Cd₂KCsSb₂ in P3̄m1, (112̄0) surface plane, 7.2 Å thick
functional: DFT-PBEsol
calculated band gap: 0.47 eV

CrSCl (chromium thiochloride) in P3m1, two-dimensional (2D) nanosheet, layer number N = 1
functional: r2SCAN+rVV10
net magnetic moment: 1.00 μB/atom

Ga₃Sc₂YN₆ in C2/m, neutral Ga monovacancy (site 1 of 2), calculated in a cell of 36 atoms
functional: DFT (LDA)
remark: doubtful
net spin moment of the cell: 0.223 μB
largest spin moment on one atom: 0.016 μB

PdIrNb₂, (110) surface slab, with a thickness of about 8 Å
functional: DFT-r2SCAN
density of states within about 0.2 eV of the Fermi level: 0.825 states/eV per atom

CrTi₅ in Cmmm, (100) surface plane, 4.5 Å thick
functional: DFT-PBEsol
work function: 3.93 eV

ZnCr₄V₅ in P4/mmm, (110) surface plane, 8.2 Å thick
functional: DFT-r2SCAN
surface energy: 2.89 J/m2

Pb4SeTe2S in Cmmm
functional: AM05
volume: 30.7 Å³/atom

MgCa₂BaSe₄ in Cmcm, Br substituting for Se (next to 4 Ca), 1/16 substitution
functional: PET-MAD-S 1.6 (machine-learned potential)
substitution energy: -0.26 eV

Pt₉ZrMg₂ in P4/mmm, Ni substituting for Pt (site 1 of 4), 1/18 substitution
functional: TM
remark: doubtful: it includes the strain energy of another functional's geometry
substitution energy: 0.64 eV

Al₄Ni₃Pt in I4/mmm, neutral Al monovacancy (next to 6 Al, 6 Ni and 2 Pt), 32-atom supercell, referenced to the pure elements
functional: DFT-r2SCAN
formation energy: 2.37 eV

CuAl2-type iron digermanide, Co substituting for Ge, 1/16 substitution
functional: DFT-PBEsol
substitution energy: 1.05 eV

Cd₃LiRbO₄ in Cm, (010) surface plane, 7.3 Å thick
functional: DFT-PBEsol
calculated smallest direct gap: 1.072 eV

AlAgZr in P6̄2m, (101̄0) surface plane, 11.7 Å thick
functional: optPBE-vdW
remark: doubtful: it includes the strain energy of another functional's geometry
surface energy: 1.74 J/m2

ZnPtSr in P6̄m2, In substituting for Zn, 1/8 substitution
functional: DFT-r2SCAN
substitution energy: 0.13 eV

Rh₂NiS₄ in I4₁/amd
functional: DFT-HSE06
density of states within about 0.4 eV of the Fermi level: 0.435 states/eV per atom

FrAsH in C2/m, neutral F interstitial, 36-atom cell, from the pure elements
functional: MS1
remark: doubtful: it includes the strain energy of another functional's geometry
formation energy: -3.49 eV